First-principles data

BEEF-vdW on rescaled rev-vdW-DF2 geometries run on stepped Rh(211) with one top-plane Rh atom replaced by Ag (remark: the same calculation in rev-vdW-DF2 missed its lab check on pure metals) finished: substitution energy of Ag for Rh relative to bulk Ag and bulk Rh = -0.39 eV, impurity segregation energy, E(this site) − E(same site type 4.5 Å deep) = -1.54 eV
rev-vdW-DF2 run on Cu substituting for one Ni atom at a depth of 0.3 Å in Ni/Si-terminated NiSi(111), lattice constants ordered b < a < c (remark: this method missed its lab check on pure metals) finished: formation energy of substitutional Cu on the Ni site, referenced to solid Cu and ferromagnetic solid Ni = 0.86 eV, impurity segregation energy, E(this site) − E(same site type 4.0 Å deep) = -0.39 eV
BEEF-vdW on rescaled rev-vdW-DF2 geometries run on single Sn_Mo defect on a site 2.3 Å under the stepped (321) surface of Mo (remark: the same calculation in rev-vdW-DF2 missed its lab check on pure metals) finished: E_f(Sn_Mo) with μ_Sn from solid α-Sn and μ_Mo from solid Mo = 0.95 eV, impurity segregation energy, E(this site) − E(same site type 4.0 Å deep) = 0.20 eV
RPBE on rescaled rev-vdW-DF2 geometries run on N_Si in tetragonal MoSi₂(110) (Mo/Si termination, site depth 2.3 Å), structural relaxation displaces nitrogen from the site (remark: the same calculation in rev-vdW-DF2 missed its lab check on pure metals) finished: formation energy of substitutional N at the Si site relative to NH₃(g) − 3/2 H₂(g) and Si(s) = 3.99 eV, impurity segregation energy, E(this site) − E(same site type 4.5 Å deep) = -0.37 eV
RPBE on rescaled rev-vdW-DF2 geometries run on B in place of one Al atom in the top plane of the Al/Ni-terminated NiAl(110) surface (remark: the same calculation in rev-vdW-DF2 missed its lab check on pure metals) finished: formation energy of substitutional B at the Al site relative to BH₃(g) − 3/2 H₂(g) and Al(s) = 1.27 eV, impurity segregation energy, E(this site) − E(same site type 4.2 Å deep) = -0.04 eV
RPBE on rescaled rev-vdW-DF2 geometries run on Zn-substituted Ir(100) (one host atom replaced in the top layer) (remark: the same calculation in rev-vdW-DF2 missed its lab check on pure metals; the real surface reconstructs, unlike this one) finished: substitution energy of Zn for Ir relative to bulk Zn and bulk Ir = -0.85 eV, impurity segregation energy, E(this site) − E(same site type 3.8 Å deep) = -0.87 eV
BEEF-vdW on rescaled rev-vdW-DF2 geometries run on substitutional B at the Ti site 4.6 Å below the Si/Ti-terminated C54-TiSi₂(131) surface, a < b < c setting, B relaxes off-site (remark: the same calculation in rev-vdW-DF2 missed its lab check on pure metals; metastable, as the impurity lies lower away from the site) finished: formation energy of substitutional B at the Ti site relative to BH₃(g) − 3/2 H₂(g) and Ti(s) = 3.81 eV